Compound & Space group & Case & Method & Result \\
\hline
K2PdNiH6 & #164 & - & HISS & density of states within about 0.4 eV of the Fermi level 0.012 states/eV per atom \\
PtCu3Zn4 & #51 & neutral Zn_Pt defect, 32-atom cell & r²SCAN & density of states within about 0.4 eV of the Fermi level 0.270 states/eV per atom \\
WTi2C2Si & #194 & Bi_Si defect, 1 in 8 & BEEF-vdW & density of states within about 0.4 eV of the Fermi level 0.489 states/eV per atom \\
Mg3Sc5MnSi6 & Amm2 & close pair & HSE06 & density of states within about 0.4 eV of the Fermi level 0.294 states/eV per atom; spin polarisation near the Fermi level 10.22 %; net spin moment of the cell 7.669 μB; largest spin moment on one atom 4.279 μB \\
IrO2 & #136 & - & OFR2 & density of states within about 0.4 eV of the Fermi level 0.487 states/eV per atom \\
La3Bi2Te & #71 & neutral Te_i defect, 30-atom cell & PBEsol & density of states within about 0.4 eV of the Fermi level 0.365 states/eV per atom \\
TiTa4 & R-3m & Nb substituting for Ti, 1 in 7 & HSE06 & density of states within about 0.4 eV of the Fermi level 1.138 states/eV per atom \\
ordered ScIn0.8Ga0.2 & #123 & - & PBEsol & density of states within about 0.4 eV of the Fermi level 0.845 states/eV per atom \\